Simulation summary

r²SCAN+rVV10 predicts that the reaction Si-O + CH3OH → Si-OCH3 + H-O of one molecule with one Si-O bond in Si2N2O (amorphous) (in the product formed at one typical bond 1.64 Å long, which had 1 O and 3 N around the attacked silicon and 2 Si around the outgoing oxygen at 128° to the bond) (remark: a learned potential made the glass; other bonds change too; the attacked bond doesn't fully break) has an interatomic distance from the attacked Si center to the leaving-group O of 1.84 Å, a Si(attacked)–O(molecule) distance of 1.82 Å, a separation of the migrating hydrogen from the molecule-derived oxygen of 3.08 Å and an internuclear distance r from the migrating H to the leaving-group O of 0.97 Å.